PBEsol+D3(BJ) gives an iodine dopant on a sulfur site (5-fold site) in orthorhombic RbAlS2 (Ama2) (1/16 substitution) (remark: doubtful) a theoretical widest gap in the density of states around EF of 1.200 eV.
HISS predicts that Pb8S5SeTe2 (P2/m) has a theoretical widest gap in the density of states around EF of 0.767 eV and a theoretical HOMO-LUMO gap of 0.767 eV.
HSE06 predicts that a hafnium dopant on a tungsten site in scheelite-type strontium tungsten oxide (25% Hf doping) (remark: doubtful: the cells may differ in a second way, such as a distortion that only some of them made, so their differences needn't come from the stated change) has a theoretical widest gap in the density of states around EF of 3.195 eV, a theoretical HOMO-LUMO gap of 1.777 eV and a highest spin magnetic moment among all atomic sites of 0.816 μB.
PBEsol gives a nickel dopant on a silicon site (site 5 of 5) in trigonal carborundum (P3m1) (1/35 substitution) a theoretical widest gap in the density of states around EF of 0.698 eV and a theoretical HOMO-LUMO gap of 0.000 eV. As measured, undoped SiC (6H, P63mc) has a band gap of 3.02 eV (low temperature).